Within GGA-PBEsol, tetragonal MnCo3Pt2Ni2 (P-4m2) (at p = 8 GPa) is found to have a magnetization M of 1.24 μB per atom.
tetragonal HfGeSe4 (I41/a) was studied in vdW-DF-C09 (remark: doubtful: it includes the strain energy of another functional's geometry), where its E_f equals -0.64 eV/atom.